First-principles data

With rev-vdW-DF2, we obtain for SnMoTe4 (space group P3m1) an E_f of 0.0 eV atom⁻¹.
With PBEsol, we obtain for Zn₂SeTe (space group Pm, #6) an E_f of -0.5 eV atom⁻¹.
Calculations on gallium aluminum phosphide (Ga₂AlP₃) (space group Cm, #8) (Cm chemical order, 44% hetero-pairs) with PBE yield an E_f of -0.5 eV atom⁻¹.
Calculations on Bi₆TeSe₅ (space group P3m1, #156) with PBE+D3(BJ) yield an E_f of -0.3 eV atom⁻¹.
With PET-OMat-S (machine-learned potential), we obtain for MgZnSSe (space group P4/mmm, #123) an E_f of -0.9 eV atom⁻¹.
With vdW-DF-cx, we obtain for zirconium titanium silicide (ZrTiSi₂) (space group Cmmm, #65) an E_f of -0.6 eV atom⁻¹.
With PET-OMAD-S (machine-learned potential), we obtain for InGaTe3 (space group P63/mmc) an E_f of -0.1 eV atom⁻¹.
Calculations on intermetallic NbAg₃ (space group Pm3̄m, #221) with r2SCAN (remark: doubtful: it includes the strain energy of another functional's geometry) yield an E_f of 0.6 eV atom⁻¹.
With PBE, we obtain for TlGaTe2 (space group R-3m) an E_f of -0.2 eV atom⁻¹.
Calculations on SnGe₂C₃ (space group Cc, #9) (ordered P1 structure) with PBEsol yield an E_f of 0.5 eV atom⁻¹.
Calculations on intermetallic CaMg₄Sc (space group F4̄3m, #216) with r2SCAN yield an E_f of 0.0 eV atom⁻¹.
With r2SCAN, we obtain for Cd3MgCu2O6 (space group P31m) an E_f of -1.1 eV atom⁻¹.